When Mg2GeSnN4 (space group No. 7) is calculated with PBE, the effective mass of electrons is 0.19 m_0. We ran TPSS on Ta2NbMoC4 (space group No. 12) (biaxially strained by +1.5% in the (100) plane) and found that its density of electronic states g(E) within roughly 0.2 eV on either side of the Fermi level is 0.307 states/eV per atom. When PbWS2Te2 (space group No. 156) is calculated with r2SCAN+rVV10, the density of electronic states g(E) within roughly 0.2 eV on either side of the Fermi level is 0.541 states/eV per atom. When 4H-silicon carbide (P63mc starting geometry) is calculated with PBE (remark: doubtful: it includes the strain energy of another functional's geometry), the energy per atom referenced to the R3m structure is -0.16 meV atom⁻¹.